First-principles data

Task: estimate the DFT-LDA result for a nanosheet of Ti4Se3Te5.
Answer: work function 5.2 eV